{"formula": "amorphous 45.5SiO2–19.8Al2O3–34.7HfO2 (mol%)", "xc": "r2SCAN+rVV10", "remark": "a learned potential made the glass", "Cahill-Pohl minimum thermal conductivity at 300 K [W/(m K)]": 1.0, "Cahill-Pohl minimum thermal conductivity at high temperature [W/(m K)]": 1.2, "longitudinal speed of sound [km/s]": 5.44, "transverse speed of sound [km/s]": 3.04}